First-principles data

| crystal | space group | system | functional | rough share of the projected density of states at the Fermi level (on Al) [%] | rough share of the projected density of states at the Fermi level (on Ru) [%] |
|---|---|---|---|---|---|
| tetragonal Ru₂Al₃ | I4/mmm | Ru lattice sites left vacant at random, 3.0 per 100 lattice sites, or 8% of the Ru sites | r2SCAN on PBEsol geometries | 10 | 90 |